First-principles data

PBE+D3(BJ) predicts that a nanosheet of Cu2WS4 (copper tungsten sulfide) (P-42m) (thickness 1 layer) has a ⟨d_NN⟩ of 2.264 Å, a thickness between the outermost atoms of 2.613 Å and a lattice parameter a of 5.391 Å. GGA-PBEsol predicts that the (11-20) surface of MgBC (P-6m2) (5.7 Å film) has a ⟨d_NN⟩ of 1.842 Å, a z_max − z_min of the slab's atomic positions of 5.389 Å and a minimum atomic pair distance r_min of 1.526 Å. GGA-PBEsol gives the (111) surface of Au3Li (Pm-3m) (4.6 Å slab) a ⟨d_NN⟩ of 2.792 Å, a z_max − z_min of the slab's atomic positions of 2.363 Å and a minimum atomic pair distance r_min of 2.785 Å. GGA-PBEsol predicts that a slab cut parallel to the (100) plane of AgIn (approximately 7 Å thick, indexed in the ordered unit cell, with Sn on the outermost In sites) has a ⟨d_NN⟩ of 2.877 Å, a thickness between the outermost atoms of 5.150 Å and a d_NN between a substituted site and the rest of the film of 2.938 Å. PBE+D3(BJ) gives a nanosheet of 1T'-molybdenum(IV) telluride (thickness 1 layer) a ⟨d_NN⟩ of 2.730 Å, a thickness between the outermost atoms of 4.139 Å, a lattice parameter a of 3.374 Å and a unit cell dimension b of 6.352 Å. r2SCAN meta-GGA gives a slab cut parallel to the (110) plane of AlSb (aluminium antimonide) (~9 Å thick, outermost Sb replaced by As) a ⟨d_NN⟩ of 2.519 Å, a thickness between the outermost atoms of 6.503 Å and a d_NN between a substituted site and the rest of the film of 2.454 Å. GGA-PBEsol predicts that the (11-20) surface of AlGa2N3 (P3m1) (7.9 Å slab) has a ⟨d_NN⟩ of 1.873 Å, a z_max − z_min of the slab's atomic positions of 6.463 Å and a minimum atomic pair distance r_min of 1.796 Å. GGA-PBE predicts that the (11-20) surface of AgAuBi2Sr2 (P-6m2) (4.9 Å slab) has a ⟨d_NN⟩ of 2.921 Å, a z_max − z_min of the slab's atomic positions of 3.137 Å and a minimum atomic pair distance r_min of 2.824 Å. GGA-PBEsol gives the (11-20) surface of Si5CGe4 (R3m) (5.6 Å film) a ⟨d_NN⟩ of 2.265 Å, a z_max − z_min of the slab's atomic positions of 4.800 Å and a minimum atomic pair distance r_min of 1.573 Å. DFT-LDA predicts that the (0001) surface of beta-Ge3N4 (P63/m) (7.7 Å film) has a ⟨d_NN⟩ of 1.796 Å, a z_max − z_min of the slab's atomic positions of 6.817 Å and a minimum atomic pair distance r_min of 1.732 Å. GGA-PBE gives the (111) surface of L12 FePd3 (9.0 Å slab) a ⟨d_NN⟩ of 2.639 Å, a z_max − z_min of the slab's atomic positions of 6.760 Å and a minimum atomic pair distance r_min of 2.625 Å. PBE+D3(BJ) gives a nanosheet of ordered GaSe0.5S0.5 (P3m1) (3 layers thick) a ⟨d_NN⟩ of 2.419 Å, a thickness between the outermost atoms of 20.42 Å and an average interlayer spacing of 7.837 Å. DFT-LDA gives the (100) surface of titania(B) (C2/m) (11.5 Å slab) a ⟨d_NN⟩ of 1.825 Å, a z_max − z_min of the slab's atomic positions of 10.02 Å and a minimum atomic pair distance r_min of 1.720 Å. GGA-PBE predicts that the (110) surface of MnP-type molybdenum monoarsenide (8.9 Å slab) has a ⟨d_NN⟩ of 2.485 Å, a z_max − z_min of the slab's atomic positions of 8.559 Å and a minimum atomic pair distance r_min of 2.403 Å. GGA-PBEsol gives the (110) surface of TiRhCoAl (P4mm) (8.5 Å film) a ⟨d_NN⟩ of 2.463 Å, a z_max − z_min of the slab's atomic positions of 6.590 Å and a minimum atomic pair distance r_min of 2.319 Å. GGA-PBE predicts that the (0001) surface of Cu3InO2 (R-3m) (6.5 Å slab) has a ⟨d_NN⟩ of 1.939 Å, a z_max − z_min of the slab's atomic positions of 3.996 Å and a minimum atomic pair distance r_min of 1.844 Å.